Computed values

Calculations on LiBaSrBiSe (#186) with r2SCAN yield a magnetic moment per atom of 0.00 μB/atom.
With r2SCAN, we obtain for Li2PdSn (#216) a formation energy from the elements of -0.59 eV atom⁻¹.
With r2SCAN, we obtain for Li4Cu2AsP (Pmn21) a r2SCAN-calculated ε_inf of 8.45.
With r2SCAN, we obtain for Zr3AlGe2Si3 (#63) a calculated density of 5.61 g/cc.